[LAK on r²SCAN geometries] low-density amorphous InGaZnO4 (5.24 g/cm³), O atom (bonded to 2 Ga and 1 Zn at 1.83 to 2.01 Å), quenched sample no. 7, free of defects (remark: such values missed their lab check; a learned potential made the glass): quadrupole coupling C_Q of ¹⁷O = 4.61 MHz
[scalar-relativistic Hartree-Fock] isolated N⁰–W⁰ atom pair, pair energy minus the sum of the isolated-atom energies, lowest state found (remark: not checked against measurements): interaction energy (0.5 Å apart) = 775.6 eV, interaction energy (0.6 Å apart) = 429.2 eV, interaction energy (0.7 Å apart) = 243.2 eV
[optB88-vdW//rev-vdW-DF2] Si2* on Si-terminated NbSi2(10-12) (remark: the same calculation in rev-vdW-DF2 missed its lab check): formation energy (against SiH4(g) and H2(g)) = -0.82 eV
[LAK on r²SCAN geometries] non-crystalline Ga2O3, O atom (bonded to 3 Ga at 1.80 to 1.89 Å), quenched sample no. 2, free of defects (remark: such values missed their lab check; a learned potential made the glass): quadrupole coupling C_Q of ¹⁷O = 3.93 MHz
[DFT-r2SCAN] A-type La2O3, H interstitial adjacent to Al substituting for La, most stable geometry for each charge state (remark: not checked against measurements): relaxation volume (charge -1, Fermi level at the valence band top) = -2.3 Å³, relaxation volume (charge -1, Fermi level at the conduction band bottom) = -2.6 Å³, slope of the formation energy with tensile biaxial strain in the (001) plane (charge -1, Fermi level at the valence band top) = 128 meV/%, slope of the formation energy with tensile strain under uniaxial stress along [100] (charge -1, Fermi level at the valence band top, minimum over orientations) = 2 meV/%, slope of the formation energy with tensile strain under uniaxial stress along [100] (charge -1, Fermi level at the valence band top, maximum over orientations) = 36 meV/%
[transition-state theory on rev-vdW-DF2//r²SCAN+rVV10 (no better than guessing on published processes)] bare TiN(100) against amorphous SiO2 terminated by 4.1 OH per nm², initial uptake of MoOCl4 after the inhibitor pyridine (100 Pa; a layer with a one-molecule gap in each cell wherever it stays), precursor partial pressure 10 Pa (remark: this method missed its lab check on sticking probabilities; first steps on ideal surfaces, not a film's selectivity; one patch of a glass that a learned potential made; the limits are for a further step that takes 1 s or no time; the slab has a lower form; this approach missed its lab check on selectivity; uptake on TiN(100) may be too high): lower limit of log10 of the uptake rate on TiN(100) over that on SiO2 (400 °C) = -0.9, upper limit of log10 of the uptake rate on TiN(100) over that on SiO2 (400 °C) = 2.9
[DD-r²SCAN] beta-Si3N4 (space group P63/m), As on N's site, on the N site with 3 Si neighbours at a mean 1.73 Å, net spin 0 μB at charge +2 and 1 μB at charge +1 (remark: one charge is never the lowest (negative U); such values missed their lab check): emission width at 0 K (electron capture at charge +2) = 0.65 eV, emission width at 0 K (hole capture at charge +1) = 0.43 eV
[DFT-HSE06] interstitial-type H defect near the boundary of non-crystalline Al2O3 on non-crystalline SiO2, distance to interface 2 = 4.9 Å, in a-Al2O3, CN(O) = 1 at q = +1, CN(Al) = 2 at q = -1 (remark: one site in one model; a metastable level; the H stays a proton, with its electrons on the stack's own atoms; this method missed its lab check): transition level above valence band of amorphous Al2O3 (+1/0) = 5.33 eV, transition level below conduction band of amorphous Al2O3 (+1/0) = 0.11 eV, transition level above valence band of amorphous SiO2 (+1/0) = 5.82 eV, transition level below conduction band of amorphous SiO2 (+1/0) = 1.66 eV